ωB97M-V/SMD//B3LYP-D4 gives the first transition state in the aqueous cleavage of the Si-N bond of Si(OH)3-NH2 (a cluster model of silicon nitride) by F⁻ (no further explicit waters, etchant at 1 mol/L, associative path; at this point: Si-F forms) a Si(central)–N(leaving) Wiberg index of 0.45, an intrinsic atomic orbital partial charge on the central silicon atom of 1.83 e, an IAO atomic charge on the departing N atom of -0.78 e and a WBI of the forming Si–F bond of 0.15. ωB97M-V/SMD//B3LYP-D4 predicts that the sixth transition state in the aqueous cleavage of the Si-N bond of Si(NH2)3-NHSi(CH3)3 (a cluster model of SiCN) by water (helped by H3PO4) (3 further explicit waters, etchant at 1 mol/L, associative path; at this point: H transfer) has a Si(central)–N(leaving) Wiberg index of 0.60, an intrinsic atomic orbital partial charge on the central silicon atom of 1.73 e and an IAO atomic charge on the departing N atom of -1.08 e. ωB97M-V/SMD//B3LYP-D4 gives the third intermediate in the aqueous cleavage of the Si-N bond of Si(OSiH3)2(NH2)-NHSiH3 (a cluster model of silicon oxynitride) by HF2⁻ (3 further explicit waters, etchant at 1 mol/L, associative path; at this point: adduct) a Si(central)–N(leaving) Wiberg index of 0.46, an intrinsic atomic orbital partial charge on the central silicon atom of 1.85 e and an IAO atomic charge on the departing N atom of -0.95 e. ωB97M-V/SMD//B3LYP-D4 predicts that the first TS of the aqueous Si(NH$_2$)$_3$-NHCH$_3$ + H$_3$PO$_4$ reaction (Si-N bond breaking, cluster model of SiCN) (3 further explicit waters, etchant at 1 mol/L, associative path; at this point: Si-O forms and H transfer) has a Si(central)–N(leaving) Wiberg index of 0.52, an intrinsic atomic orbital partial charge on the central silicon atom of 1.75 e, an IAO atomic charge on the departing N atom of -0.63 e and a WBI of the forming Si–O bond of 0.10. ωB97M-V/SMD//B3LYP-D4 predicts that the fifth transition state in the aqueous cleavage of the Si-N bond of Si(OSiH3)(NH2)2-NHSiH3 (a cluster model of silicon oxynitride) by HF (3 further explicit waters, etchant at 1 mol/L, associative path; at this point: Si-N breaks) has a Si(central)–N(leaving) Wiberg index of 0.09, an intrinsic atomic orbital partial charge on the central silicon atom of 1.84 e and an IAO atomic charge on the departing N atom of -1.00 e. ωB97M-V/SMD//B3LYP-D4 gives the intermediate in the aqueous cleavage of the Si-N bond of Si(NH2)-NH at a corner of the cage Si4(NH)6, whose other corners bear H (a cluster model of silicon nitride) by water (3 further explicit waters, in pure water, associative path; at this point: adduct) a Si(central)–N(leaving) Wiberg index of 0.45, an intrinsic atomic orbital partial charge on the central silicon atom of 1.69 e, an IAO atomic charge on the departing N atom of -0.94 e and a Si-O WBO (newly formed bond) of 0.55. ωB97M-V/SMD//B3LYP-D4 gives the first transition state in the aqueous cleavage of the Si-N bond of Si(OSiH3)3-NHSiH3 (a cluster model of silicon oxynitride) by OH⁻ (3 further explicit waters, etchant at 1 mol/L, associative path; at this point: Si-O forms) a Si(central)–N(leaving) Wiberg index of 0.79, an intrinsic atomic orbital partial charge on the central silicon atom of 1.85 e, an IAO atomic charge on the departing N atom of -1.18 e and a WBI of the forming Si–O bond of 0.15. ωB97M-V/SMD//B3LYP-D4 predicts that the fourth transition state in the aqueous cleavage of the Si-N bond of Si(OH)3-NH2 (a cluster model of silicon nitride) by F⁻ (3 further explicit waters, etchant at 1 mol/L, associative path; at this point: Si-N breaks) has a Si(central)–N(leaving) Wiberg index of 0.20, an intrinsic atomic orbital partial charge on the central silicon atom of 1.89 e and an IAO atomic charge on the departing N atom of -0.81 e.